First-principles data

We ran transition-state theory on ωB97M-V//r2SCAN+rVV10 on the reaction Si-H* + SiH3Cl → Si-SiH3* + HCl on Si(100)-(2×1) with two H per dimer, one on each dimer atom (in-plane cell area 1.18 nm², pressure of the gas 10 Pa) (remark: r2SCAN+rVV10 missed its lab check on sticking probabilities; with estimated vibrations) and found that its log₁₀ of the net reaction rate per surface site (s⁻¹) at 150 °C, side reactions ignored is -18.5, its log₁₀ of the net reaction rate per surface site (s⁻¹) at 250 °C, side reactions ignored is -14.7, its log₁₀ of the net reaction rate per surface site (s⁻¹) at 350 °C, side reactions ignored is -12.0 and its log₁₀ of the net reaction rate per surface site (s⁻¹) at 450 °C, side reactions ignored is -10.1.
We ran r2SCAN+rVV10 on an unsupported (001) thin film of brookite-phase TiO₂ with 3 cation layers (hkl relative to a 9.2 Å × 5.4 Å × 5.1 Å cell, unpassivated) (remark: the same calculation in HSE06 missed its lab check; it may have no barrier to the lower form; only metastable; the k-mesh can miss a band edge) and found that its ionization energy from the bulk VBM averaged over both surfaces is 7.45 eV.
When Hf_Si–Si_N in β-silicon nitride (charge +4, Cs symmetry, atom: the defect's Si, with 4 N and 1 Si as neighbours) is calculated with DFT-r2SCAN (remark: further local modes may be missing), the Einstein frequency along the stiffest axis (all other atoms fixed) is 709 cm⁻¹, the second-highest vibrational wavenumber from the single-atom partial Hessian (all other atoms frozen) is 550 cm⁻¹ and the Einstein wavenumber along the softest principal axis (all other atoms fixed) is 467 cm⁻¹.
We ran transition-state theory on rev-vdW-DF2//r2SCAN+rVV10 on the reaction [Cl]* + Ru(EtCp)2 → EtCp* + [Cl]Ru(EtCp) (Ru(EtCp)2 = bis(ethylcyclopentadienyl)ruthenium) at a full inhibitor layer of chlorotrimethylsilane (bound by SiMe3Cl → SiC3H9* + Cl*; 2.2 per nm²) on bare TiN(100) (1.78 nm² cell, gas at 10 Pa) (remark: not checked against measurements; from a constrained structure, not a true saddle; the reference layer relaxed to a lower form; with estimated vibrations) and found that its k_B T² d ln k/dT for the reaction from the adsorbed state at 250 °C is 3.36 eV, its decadic logarithm of the rate coefficient in s⁻¹ for reaction out of the adsorbed state at 250 °C is -18.9 and its log10 of the reactive sticking coefficient at 250 °C is -38.6.
When the reaction [C5H5N]* + Ru(dmbd)(CO)3 → [C5H5N]Ru(dmbd)(CO)2* + CO (Ru(dmbd)(CO)3 = tricarbonyl(2,3-dimethylbutadiene)ruthenium) at a full inhibitor layer of pyridine (bound by pyridine → pyridine*; 2.5 per nm²) on clean (0001) surface of ruthenium (in-plane cell area 1.57 nm², pressure of the gas 10 Pa) is calculated with transition-state theory on r2SCAN+rVV10 (remark: not checked against measurements; with estimated vibrations), the E_a for desorption of the gaseous product (Arrhenius, 250 °C) is 0.21 eV, the log10 of the attempt frequency for desorption of the volatile product in s⁻¹ at 250 °C is 15.0 and the base-10 logarithm of the product desorption rate constant in s⁻¹ at 250 °C is 13.0.
We ran HSE06//r2SCAN+rVV10 on the removal of one surface atom as SiF3(g) on 4H-SiC(0001), with one H on each top Si atom, after adsorbing 4.1 HF per nm² (surface unit cell of 0.98 nm²) (remark: not checked against measurements; a rebuilt layer, which a real surface needn't reach; an upper bound; on the hexagonally stacked one of this polytype's two terraces) and found that its minimum removal energy over the sites sampled, any ligands coming from the surface is 3.99 eV.
When a Nᵢ center in magnesia (ground-state configuration along the migration path) is calculated with DFT-r2SCAN (remark: a rival form or path lies close; not checked against measurements), the minimum eigenvalue of the elastic dipole tensor P(q = -1), electron chemical potential at the VBM (positive for a defect that expands the host) is 10.8 eV, the intermediate principal value of the elastic dipole tensor (positive = expansive) for charge state -1, Fermi level at the VBM is 22.4 eV and the highest elastic dipole principal value for the defect with charge -1, Fermi level at the top of the valence band (expansion positive) is 23.0 eV.
We ran HSE06 on r2SCAN+rVV10 geometries on zinc blende GaN with Mg on 16.7% of the cation sites and Zr on 16.7% of the cation sites (stress-free, one quasi-random Ga32Mg8Zr8N48 cell) (remark: not checked against measurements) and found that its VBO vs. wurtzite phase, anion-site alignment is -0.30 eV and its shift of the conduction band minimum from its wurtzite-phase value, referenced to the anions is -0.09 eV.
When a Hᵢ center in ordered Hf₀.₅Zr₀.₅O₂ in Pc (polar orthorhombic phase, Hf and Zr in alternate (001) planes, charge 0, spin 1/2, about C1 symmetry, nucleus: Zr with 7 O at 2.03 to 2.29 Å, 3.55 Å from the atom with the most spin) is calculated with PBEsol on HSE06 geometries (remark: hardly checked against measurements for such a metal; this charge is never the stable one; the orbital term is left out, and may be large; the isotropic part lacks core polarization), the b(⁹¹Zr) (axial hf coupling, A∥ = a + 2b) is -0.77 MHz.
We ran PBEsol ΔSCF on r2SCAN+rVV10 geometries on a Cl atom (bonded to Hf; one of 4 alike) of intact adsorbed HfCl4 on a-SiO₂ (4.1 F/nm²) (at a coverage of 0.69/nm²) (remark: its lab check passed, but had no case like this; one small patch, and a learned potential made the glass; the surface is metastable, as it has a lower form) and found that its Cl 2p3/2 XPS peak position on a binding-energy scale zeroed at the adsorbate-free surface's vacuum level and calibrated with one measured line is 205.36 eV.
We ran DFT-HSE06 on t-platinum dibismuthide (r²SCAN geometry) (remark: without dispersion, so weakly bound layers or chains may lie too far apart) and found that its G/A (ballistic) across (0001) is 0.265 ×10¹⁵ S/m², its G/A (ballistic) across (101̄0) is 0.228 ×10¹⁵ S/m², its G/A (ballistic) across (112̄0) is 0.234 ×10¹⁵ S/m² and its G/A (ballistic) across (101̄1) is 0.262 ×10¹⁵ S/m².
We ran scalar-relativistic LDA on an isolated system of one neutral oxygen atom and one neutral calcium atom (spin treatment: unrestricted, state: lowest found) (remark: unlike r2SCAN's) and found that its N↑ − N↓ at 0.4 Å separation is 2 and its N↑ − N↓ at 0.45 Å separation is 2.